Calculated properties

tetragonal BaPbGe$_{2}$O$_{6}$ [No. 123] | PW91 | N(E) within ~0.4 eV of E$_{F}$: 0.034 states/eV per atom
orthorhombic RuCuBC [No. 38], (010) face, 3.5 Å thick layer | DFT (PBEsol) | electron work function: 4.84 eV
rhombohedral Cd$_{5}$S$_{4}$Te [No. 160] | DFT-LDA (remark: doubtful: it includes the strain energy of another functional's geometry) | ΔE$_{f}$: -0.58 eV/atom
TiS [P63/mmc] | DFT (PBE) | N(E) within ~0.2 eV of E$_{F}$: 0.625 states/eV per atom
monoclinic Ag$_{2}$Te, (010) face, 6.6 Å thick layer | DFT (PBEsol) | valence band maximum below the vacuum level: 4.84 eV
BiSeI [Pnma] | r2SCAN meta-GGA | m$_{e}$*: 0.33 m_0
CsCl-type LiAg [No. 221], (110) face, 13.5 Å thick layer | rSCAN | N(E) within ~0.2 eV of E$_{F}$: 0.301 states/eV per atom
NaS [Cmcm], Ca substituting for Na (site 2 of 2), under +1.5% of biaxial strain in the (11-20) plane, 6.25% Ca | DFT (PBEsol) | calculated largest spacing between adjacent energy levels near the Fermi level: 0.959 eV | calculated energy separation between the highest filled and lowest empty states: 0.000 eV
GeBiSbSe4 [R3m], sheet, 2 layers | DFT-LDA (remark: doubtful) | electron work function: 5.93 eV
monoclinic ScAlN$_{2}$ [No. 12], (010) face, 4.5 Å thick layer | LAK | calculated minimum vertical band gap: 0.742 eV
CsCl-type BeNi, (110) face, 7.3 Å thick layer | SevenNet-0 (machine-learned potential) | surface formation energy: 2.10 J/m2
marcasite-type RuSb$_{2}$ [No. 58], neutral Sb self-interstitial, 24-atom simulation cell, Sb-rich chemical potentials | revTPSS (remark: doubtful: it includes the strain energy of another functional's geometry) | energy of formation: 3.59 eV